Simulation summary

formula & space group & theory & remark & result \\
\hline
Li3CaAgSeI4 & P3m1 & HSE06 & - & calculated band gap Eg 3.61 eV \\
VMo3Se8 (vanadium molybdenum selenide) & P-6m2, No. 187 & r2SCAN+rVV10 & the magnetic order is undecided & total magnetic moment per atom 0.08 μ_B/atom \\
SrMnN2 & I-42d & r²SCAN & - & heat of formation -0.70 eV/atom \\
LaNbGe3 & P63/mmc & r²SCAN & - & volume 20.8 A^3/atom \\